formula, space group, functional, remark, calculated VBM–CBM gap [eV]
Pt2PdFe2Mn, P4mm, PBEsol+SOC, not the ground state, 0.0